Simulation summary

crystal & case & functional & shortest centre–ligand Zr–N bond distance [angstrom] & longest center-to-ligand Zr–N distance [angstrom] & zirconium–sulfur distance [angstrom] & θ_min(N–Zr–N) [degrees] & largest ∠N–Zr–N [degrees] & minimum N-Zr-S angle [degrees] \\
\hline
gaseous Zr(NMe2)3(SMe)⁻ & doublet, anion of: tris(dimethylamido)(methanethiolato)zirconium & ωB97X-D3(BJ) & 2.112 & 2.119 & 2.505 & 104 & 113 & 101 \\